Simulation summary

Task: estimate the DFT (PBEsol) result for the (110) surface of GaB2As3 (#36) (5.4 Å slab).
Answer: average nearest-neighbor distance ⟨d_NN⟩ 2.095 Å, film thickness t from the outermost nuclear positions 3.687 Å and shortest interatomic contact 2.000 Å

Task: estimate the DFT (PBE) result for the (100) surface of molybdenum boride Mo3B2 (#127) (9.0 Å slab).
Answer: average nearest-neighbor distance ⟨d_NN⟩ 2.124 Å, film thickness t from the outermost nuclear positions 7.711 Å and shortest interatomic contact 1.791 Å

Task: estimate the DFT (PBEsol) result for the (100) surface of manganese phosphide (MnP) (#62) (5.1 Å slab).
Answer: average nearest-neighbor distance ⟨d_NN⟩ 2.272 Å, film thickness t from the outermost nuclear positions 4.448 Å and shortest interatomic contact 2.259 Å

Task: estimate the DFT (r2SCAN) result for the (111) surface of TiGa3 (Pm-3m) (6.8 Å film).
Answer: average nearest-neighbor distance ⟨d_NN⟩ 2.728 Å, film thickness t from the outermost nuclear positions 4.995 Å and shortest interatomic contact 2.639 Å

Q: What does DFT (LDA) give for the (100) surface of cobalt nickel silicide CoNi2Si6 (#71) (5.6 Å slab)?
A: The average nearest-neighbor distance ⟨d_NN⟩ is 2.281 Å, the film thickness t from the outermost nuclear positions is 3.819 Å and the shortest interatomic contact is 2.247 Å.

Task: estimate the DFT (PBEsol) result for the (11-20) surface of scandium silver sulfide ScAgS2 (#160) (3.7 Å slab).
Answer: average nearest-neighbor distance ⟨d_NN⟩ 2.426 Å, film thickness t from the outermost nuclear positions 2.304 Å and shortest interatomic contact 2.406 Å

Task: estimate the DFT (PBEsol) result for the (001) surface of sodium thioarsenate (Na3AsS4) (#217) (17.5 Å slab).
Answer: average nearest-neighbor distance ⟨d_NN⟩ 2.436 Å, film thickness t from the outermost nuclear positions 16.61 Å and shortest interatomic contact 2.177 Å

Q: What does DFT (r2SCAN) give for the (001) surface of lanthanum niobate (LaNbO4) (#88) (8.8 Å slab)?
A: The average nearest-neighbor distance ⟨d_NN⟩ is 1.955 Å, the film thickness t from the outermost nuclear positions is 7.537 Å and the shortest interatomic contact is 1.823 Å.